{"formula": "intermetallic SrCa3Pd", "sg": "Pm-3m, cubic", "case": "wavelength: 633, thickness: 10", "xc": "PBEsol, from the optical spectrum", "plasma energy of the free electrons [eV]": 3.41}